{"formula": "bare W(110)", "case": "tetrakis(dimethylamido)zirconium adsorbed on a full inhibitor layer of acetic acid (bound by AcOH → C2H3O2* + ½ H2; 7.4 per nm²), less one molecule per cell,, 1.48 nm² cell", "xc": "transition-state theory on optB88-vdW//r2SCAN+rVV10", "remark": "not checked against measurements; with estimated vibrations", "common logarithm of k_des in s⁻¹ for the molecularly adsorbed species leaving intact at 150 °C": 11.6}
{"formula": "Rh(C2H4)2(acac) adsorbed on Rh(111) precovered with 15.9 Si per nm²", "case": "1.57 nm² cell, acac: acetylacetonate", "xc": "rev-vdW-DF2", "largest Rh-C bond length inside the adsorbate [angstrom]": 2.13, "longest C-C bond length in the adsorbate [angstrom]": 1.51, "r(Rh–O) within the adsorbate [angstrom]": 2.04, "r(C–O) within the adsorbate [angstrom]": 1.28}
{"formula": "amorphous SiO2 of ordinary density, built by bond switching", "case": "one NH3 molecule, at one cell's lowest site, centred 2.28 Å from the nearest atom of the undisturbed glass, closest contact N to Si 2.03 Å", "xc": "PBE0-D3(BJ) on r2SCAN+rVV10 geometries", "remark": "not checked against measurements; the glass is a bond-switching model", "dissolution energy (referenced to the free gas, negative if favorable) [eV]": -0.85}
{"formula": "clean Si(100)-p(2×2) surface with asymmetric dimers", "case": "C atom (in C4F6, which has no bond to the surface; bonded to F and 2 C; one of 2 alike) of reacted octafluorocyclobutane (split into C4F6 (with no bond to the surface) and 2 × F (on Si)), coverage 0.85 per nm²", "xc": "PBEsol ΔSCF on r2SCAN+rVV10 geometries", "remark": "not checked against measurements; other products may be lower; less sure, as electrons probably drifted into a level that the hole pulls down", "core-level C 1s binding-energy shift (relative to C bonded to 2 F and 2 C in gaseous C4F8) [eV]": -3.55}
{"formula": "NH2/Ir(111) (methylcyclopentadienyl precoverage 1.2 nm⁻²)", "case": "1.61 nm² cell", "xc": "rev-vdW-DF2", "remark": "this method missed its lab check on clean surfaces; the clean surface's cell may differ in width", "E_ads − E_ads(clean surface), positive if weaker [eV]": 0.19}
{"formula": "amorphous Si3N4 with 4.3 NH2 and 4.3 NH per nm², carrying the product of N-H* + Ru(C6H6)(chd) → N-Ru(C6H6)(chd·H)*", "case": "reaction Ru(C6H6)(chd·H)* + H2 → RuH(C6H6)(chd·H)* + H* (with that H on an atom that held the fragment), 1.16 nm² cell", "xc": "HSE06-D3(BJ)//r2SCAN+rVV10", "remark": "not checked against measurements; a lower path may exist; its edge-sharing tetrahedra may be unusually reactive; one patch of a glass that a learned potential made; the precursor's own reaction is doubtful; the slab has a lower form", "activation energy from the adsorbed state [eV]": 0.51, "energy of the transition state with respect to the separated reactants [eV]": 0.35, "largest Ea from a path minimum [eV]": 0.84}
{"formula": "Al(acac)* → Al* + acac* on the Ni(111) surface", "case": "acac: acetylacetonate", "xc": "optB88-vdW//rev-vdW-DF2", "remark": "this method puts whole depositions too far uphill", "ΔE of reaction with adsorbates at infinite separation [eV]": 1.62}
{"formula": "low-density a-InGaZnO4 (ρ = 4.75 g/cm³)", "case": "O atom (bonded to 1 In and 2 Ga at 1.81 to 2.15 Å), defect-free, quenched sample 1", "xc": "HSE06 on r2SCAN geometries", "remark": "such values missed their lab check; a learned potential made the glass", "¹⁷O quadrupole coupling constant (C_Q) [MHz]": 4.76}